Co(CO)3(NO) adsorbed on Si-terminated CoSi2(111) precovered with 3.6 CO per nm², 1.12 nm² cell / rev-vdW-DF2 / d(Co_ads–Si_surf), shortest: 2.65 Å / shortest bond between an Co atom of the adsorbate and an Co atom of the surface: 2.79 Å / d(N_ads–Si_surf), shortest: 1.83 Å / longest intra-adsorbate C-O bond length: 1.15 Å / adsorbate Co–N bond length: 1.96 Å